crystal  symmetry  system  functional  remark  work function [eV]
TaHfTe4  #10  two-dimensional crystal, 2 ML  r²SCAN+rVV10  -  4.61
W2GeSi  P-6m2  (11-20) surface, 7.8 Å film  DFT-r2SCAN  -  4.64
AlRe2Y2Sb  #38  (010) surface, 6.3 Å thick film  DFT-PBEsol  -  3.91
InNiAg  #107  (100) surface, 4.7 Å thick film  DFT-r2SCAN  -  4.30
ordered Mg0.6Zn0.4O  #12  (100) surface, 4.4 Å thick film  PBE+D3  -  5.27
BiSbTe3  -  neutral Sb vacancy in a sheet, 20-atom cell  DFT (LDA)  doubtful  4.62
ZrCaSi2  #38  (010) surface, 6.1 Å thick film  DFT-r2SCAN  -  3.78
AgSc  -  film with its surfaces parallel to the (110) planes, ~7 Å thick, outermost Sc replaced by Zn  DFT-PBEsol  -  4.25
WSi2 (tungsten disilicide)  -  film with its surfaces parallel to the (110) planes, ~11 Å thick, outermost W replaced by Nb  DFT-PBEsol  -  3.76
MoTiSi2  #11  (010) surface, 6.0 Å thick film  DFT-PBE  -  4.18
SnSb2Te4  -  indium at the tin position in a sheet, on 1 of 4 sublattice sites  DFT-PBEsol  -  4.70
L11 PdPt  #166  (11-20) surface, 7.0 Å thick film  DFT-r2SCAN  -  4.86